{"formula": "ScPdGa5", "sg": "P4/mmm", "xc": "r²SCAN", "CIE L*": 83, "CIE 1976 a* coordinate": -1, "color parameter b*": 0.00, "chroma in the CIE L*a*b* colour space": 1}
{"formula": "Ba5Al5Si", "sg": "P-6m2, hexagonal", "xc": "r²SCAN", "CIE L*": 76, "CIE 1976 a* coordinate": 4, "color parameter b*": 1, "chroma in the CIE L*a*b* colour space": 4}
{"formula": "CaLaCu10", "sg": "Pmmm, orthorhombic", "xc": "r²SCAN", "CIE L*": 81, "CIE 1976 a* coordinate": 3, "color parameter b*": 7, "chroma in the CIE L*a*b* colour space": 7}
{"formula": "kagome FeSn", "xc": "r²SCAN", "CIE L*": 78, "CIE 1976 a* coordinate": 0.00, "color parameter b*": 5, "chroma in the CIE L*a*b* colour space": 5}
{"formula": "La2IrPtZn4", "sg": "Amm2, orthorhombic", "xc": "r²SCAN", "CIE L*": 77, "CIE 1976 a* coordinate": -1, "color parameter b*": 1, "chroma in the CIE L*a*b* colour space": 1}
{"formula": "SrLaGe3", "sg": "Cmcm, orthorhombic", "xc": "r²SCAN", "CIE L*": 70, "CIE 1976 a* coordinate": 6, "color parameter b*": -3, "chroma in the CIE L*a*b* colour space": 7}
{"formula": "Ca2Pt3Ga4Si", "sg": "P-4m2, tetragonal", "xc": "r²SCAN", "CIE L*": 82, "CIE 1976 a* coordinate": -3, "color parameter b*": 6, "chroma in the CIE L*a*b* colour space": 7}
{"formula": "LaSc3Al8", "sg": "P3m1, trigonal", "xc": "r²SCAN", "CIE L*": 81, "CIE 1976 a* coordinate": 1, "color parameter b*": 0.00, "chroma in the CIE L*a*b* colour space": 1}